At the GGA-PBEsol level, the Y-Re-Ni compound YReNi₄ (F-43m) shows a DOS within ~0.2 eV of EF of 1.250 states/eV per atom, a spin polarization around the Fermi energy of -0.75 % and a maximum site-projected spin moment of 1.358 Bohr magnetons.